Simulation summary

[r²SCAN] niobium chromium silicide Nb4CrSi3 (space group I4/mcm): rms vibrational amplitude of niobium along a single axis at T = 0 K = 0.032 Å, rms vibrational amplitude of chromium along a single axis at T = 0 K = 0.040 Å, rms vibrational amplitude of silicon along a single axis at T = 0 K = 0.045 Å
[r2SCAN+rVV10] sudovikovite (PtSe2): rms vibrational amplitude of platinum along a single axis at T = 0 K = 0.029 Å, rms vibrational amplitude of selenium along a single axis at T = 0 K = 0.039 Å